NbCoSe2 (space group P-4m2) (biaxially strained by +2.4% in the (001) plane) was studied in HSEsol, where its calculated energy band gap equals 0.00 eV.
Within BEEF-vdW, Ni3Tl2SeS (space group R3m) is found to have a volume per atom of 19.2 Å3/atom.